Simulation summary

r2SCAN gives an In atom (with a share of the trapped electrons; neighbours O at 2.10, 2.17 and 2.21 Å; nearest metal In at 2.82 Å; 3.06 Å from the defect) at interstitial H (charge -1; as a hydroxyl; nearest metals In at 2.6 Å, In at 2.8 Å, In at 2.8 Å, In at 2.8 Å and In at 2.8 Å) in amorphous In-Zn mixed oxide with a molar In-to-Zn ratio of 5:1 (remark: a learned potential made the glass; it may ionize in a larger cell; metals trap two of the electrons, and in HSE06 such forms are almost never as stable as charge +1; includes a lasting rearrangement of the glass) a s-electron gain inside the atomic sphere vs. the same atom with no defect of 0.21.
r2SCAN predicts that a Ga atom (with a share of the trapped electrons; neighbours O at 1.89, 1.90 and 1.92 Å; nearest metal In at 2.66 Å; 1.52 Å from the defect) at an O vacancy (charge 0; the missing O was bonded to 1 In and 2 Ga; nearest metals Ga at 1.5 Å, In at 1.8 Å, Ga at 2.3 Å, Ga at 3.2 Å and Ga at 3.4 Å) in amorphous In-Ga mixed oxide with a molar In-to-Ga ratio of 1:5 (remark: a learned potential made the glass) has a s-electron gain inside the atomic sphere vs. the same atom with no defect of 0.11.
r2SCAN predicts that an In atom (with a share of the trapped electrons; neighbours O at 2.07, 2.10 and 2.19 Å; nearest metal In at 2.92 Å; 1.41 Å from the defect) at an O vacancy (charge 0; the missing O was bonded to 4 In; nearest metals In at 1.4 Å, In at 2.0 Å, In at 2.4 Å, In at 2.5 Å and Zn at 3.3 Å) in amorphous In-Zn oxide (In:Zn = 1:1) (remark: a learned potential made the glass) has a s-electron gain inside the atomic sphere vs. the same atom with no defect of 0.13.
r2SCAN gives an In atom (with a share of the trapped electrons; neighbours O at 2.11, 2.18, 2.24, 2.33 and 2.38 Å; nearest metal Ga at 2.65 Å; 1.95 Å from the defect) at an O vacancy with one H 2.9 Å away (charge -1; as H on metal; the missing O was bonded to 2 In, 1 Ga and 1 Zn; the metals nearest to the vacant site are Ga at 1.6 Å, In at 1.9 Å, Zn at 2.3 Å, In at 2.3 Å and Zn at 3.0 Å) in amorphous indium gallium zinc oxide with an atomic ratio of In:Ga:Zn = 2:1:1 (remark: a learned potential made the glass; it may ionize in a larger cell; metals trap two of the electrons, and in HSE06 such forms are almost never as stable as charge +1) a s-electron gain inside the atomic sphere vs. the same atom with no defect of 0.09.
r2SCAN predicts that an In atom (with a share of the trapped electrons; neighbours O at 2.08, 2.17, 2.23 and 2.39 Å; nearest metal In at 2.96 Å; 3.98 Å from the defect) at an O vacancy holding one H (charge -1; as H on metal; the missing O was bonded to 4 Zn; nearest metals Zn at 1.8 Å, Zn at 1.9 Å, Zn at 2.1 Å, Zn at 2.1 Å and Ga at 3.5 Å) in amorphous indium gallium zinc oxide with an atomic ratio of In:Ga:Zn = 5:1:6 (remark: a learned potential made the glass; it may ionize in a larger cell; metals trap two of the electrons, and in HSE06 such forms are almost never as stable as charge +1) has a s-electron gain inside the atomic sphere vs. the same atom with no defect of 0.17.
r2SCAN gives a Zn atom (with a share of the trapped electrons; neighbours O at 2.06 and 2.06 Å; nearest metal Ga at 2.95 Å; 4.62 Å from the defect) at an O vacancy holding one H (charge -1; as H on metal; the missing O was bonded to 2 In, 1 Ga and 1 Zn; nearest metals Zn at 1.9 Å, In at 2.3 Å, In at 2.3 Å, Ga at 2.5 Å and In at 3.4 Å) in amorphous indium gallium zinc oxide with an atomic ratio of In:Ga:Zn = 1:2:1 (remark: a learned potential made the glass; it may ionize in a larger cell; metals trap two of the electrons, and in HSE06 such forms are almost never as stable as charge +1) a s-electron gain inside the atomic sphere vs. the same atom with no defect of 0.12.
r2SCAN predicts that an In atom (with a share of the trapped electrons; neighbours O at 2.04, 2.10, 2.12, 2.24 and 2.37 Å; nearest metal Ga at 3.12 Å; 2.25 Å from the defect) at an O vacancy (charge 0; the missing O was bonded to 2 In and 2 Ga; nearest metals Ga at 1.7 Å, In at 2.3 Å, Ga at 2.4 Å, In at 2.5 Å and Ga at 3.5 Å) in amorphous In-Ga mixed oxide with a molar In-to-Ga ratio of 3:1 (remark: a learned potential made the glass; the structure isn't a minimum in HSE06; it may ionize in a larger cell) has a s-electron gain inside the atomic sphere vs. the same atom with no defect of 0.06.
r2SCAN predicts that a Zn atom (with a share of the trapped electrons; neighbours O at 1.96, 1.99 and 2.08 Å; nearest metal Zn at 2.48 Å; 1.87 Å from the defect) at an O vacancy (charge 0; the missing O was bonded to 4 Zn; nearest metals Zn at 1.5 Å, Zn at 1.5 Å, Zn at 1.9 Å, Zn at 2.4 Å and Zn at 3.4 Å) in amorphous Ga-Zn mixed oxide with a molar Ga-to-Zn ratio of 1:5 (remark: a learned potential made the glass) has a s-electron gain inside the atomic sphere vs. the same atom with no defect of 0.05.
r2SCAN gives a Ga atom (with a share of the trapped electrons; neighbours O at 1.84, 1.92 and 1.93 Å; nearest metal In at 2.60 Å; 3.58 Å from the defect) at interstitial H (charge -1; as a hydroxyl; nearest metals Ga at 2.4 Å, Ga at 2.5 Å, Ga at 2.6 Å, Ga at 2.6 Å and In at 2.8 Å) in amorphous In-Ga mixed oxide with a molar In-to-Ga ratio of 1:2 (remark: a learned potential made the glass; metals trap two of the electrons, and in HSE06 such forms are almost never as stable as charge +1; includes a lasting rearrangement of the glass) a s-electron gain inside the atomic sphere vs. the same atom with no defect of 0.09.
r2SCAN predicts that an In atom (with a share of the trapped electrons; neighbours O at 2.09, 2.16 and 2.19 Å; nearest metal Zn at 2.71 Å; 2.82 Å from the defect) at an O vacancy holding one H (charge -1; as H on metal; the missing O was bonded to 1 Ga and 3 Zn; nearest metals Zn at 1.7 Å, Ga at 2.1 Å, Zn at 2.5 Å, Zn at 2.8 Å and In at 2.8 Å) in amorphous indium gallium zinc oxide with an atomic ratio of In:Ga:Zn = 2:1:2 (remark: a learned potential made the glass; it may ionize in a larger cell; metals trap two of the electrons, and in HSE06 such forms are almost never as stable as charge +1) has a s-electron gain inside the atomic sphere vs. the same atom with no defect of 0.18.
r2SCAN predicts that an In atom (with a share of the trapped electrons; neighbours O at 2.11, 2.17, 2.20, 2.27 and 2.34 Å; nearest metal In at 2.87 Å; 2.09 Å from the defect) at an O vacancy (charge 0; the missing O was bonded to 3 In; nearest metals In at 1.7 Å, In at 2.1 Å, In at 3.4 Å, In at 3.6 Å and In at 3.8 Å) in amorphous In-Zn mixed oxide with a molar In-to-Zn ratio of 2:1 (remark: a learned potential made the glass; it may ionize in a larger cell) has a s-electron gain inside the atomic sphere vs. the same atom with no defect of 0.07.
r2SCAN predicts that a Ga atom (with a share of the trapped electrons; neighbours O at 1.89, 1.91 and 1.94 Å; nearest metal Zn at 2.56 Å; 1.51 Å from the defect) at an O vacancy with one H 2.1 Å away (charge -1; as H on metal; the missing O was bonded to 1 Ga and 2 Zn; the metals nearest to the vacant site are Ga at 1.5 Å, Zn at 1.6 Å, Zn at 1.9 Å, Ga at 3.3 Å and Zn at 3.4 Å) in amorphous In-Ga-Zn oxide (In:Ga:Zn = 1:1:4) (remark: a learned potential made the glass; it may ionize in a larger cell; metals trap two of the electrons, and in HSE06 such forms are almost never as stable as charge +1) has a s-electron gain inside the atomic sphere vs. the same atom with no defect of 0.10.
r2SCAN gives a Ga atom (with a share of the trapped electrons; neighbours O at 1.84, 1.98 and 1.98 Å; nearest metal Ga at 2.48 Å; 1.42 Å from the defect) at an O vacancy with one H 2.1 Å away (charge -1; as H on metal; the missing O was bonded to 2 Ga and 1 Zn; the metals nearest to the vacant site are Ga at 1.4 Å, Ga at 1.4 Å, Zn at 2.1 Å, In at 3.1 Å and Zn at 3.1 Å) in amorphous In-Ga-Zn oxide (In:Ga:Zn = 1:1:2) (remark: a learned potential made the glass; metals trap two of the electrons, and in HSE06 such forms are almost never as stable as charge +1) a s-electron gain inside the atomic sphere vs. the same atom with no defect of 0.12.
r2SCAN gives an In atom (with a share of the trapped electrons; neighbours O at 2.09, 2.14, 2.16 and 2.54 Å; nearest metal Zn at 2.52 Å; 1.72 Å from the defect) at an O vacancy (charge 0; the missing O was bonded to 3 In and 1 Zn; nearest metals In at 1.7 Å, Zn at 1.9 Å, In at 2.5 Å, In at 2.6 Å and In at 3.2 Å) in amorphous indium gallium zinc oxide with an atomic ratio of In:Ga:Zn = 2:1:3 (remark: a learned potential made the glass; includes a lasting rearrangement of the glass) a s-electron gain inside the atomic sphere vs. the same atom with no defect of 0.15.
r2SCAN gives a Ga atom (with a share of the trapped electrons; neighbours O at 1.82, 1.86 and 1.91 Å; nearest metal In at 2.63 Å; 1.71 Å from the defect) at an O vacancy (charge 0; the missing O was bonded to 2 In and 1 Ga; nearest metals In at 1.5 Å, Ga at 1.7 Å, Zn at 2.5 Å, In at 2.7 Å and Ga at 3.0 Å) in InGaZnO₄ in a low-density amorphous state at 4.75 g/cm³ (remark: a learned potential made the glass; includes a lasting rearrangement of the glass) a s-electron gain inside the atomic sphere vs. the same atom with no defect of 0.07.
r2SCAN predicts that a Zn atom (with a share of the trapped electrons; neighbours O at 1.97, 2.09 and 2.22 Å; nearest metal Zn at 2.39 Å; 3.76 Å from the defect) at interstitial H (charge -1; as a hydroxyl; nearest metals Ga at 2.4 Å, Zn at 2.5 Å, Zn at 3.1 Å, Ga at 3.1 Å and Zn at 3.2 Å) in amorphous Ga-Zn oxide (Ga:Zn = 2:1) (remark: a learned potential made the glass; it may ionize in a larger cell; metals trap two of the electrons) has a s-electron gain inside the atomic sphere vs. the same atom with no defect of 0.15.